First-principles data

[r2SCAN+rVV10] rhombohedral CsSc16Hf6Te36 in R3: volume = 30.7 Å³/atom
[r²SCAN] orthorhombic TbCo2P (110) surface in Pnma, without spin polarization (remark: perhaps lowered by a distortion): surface energy = 1.40 J/m2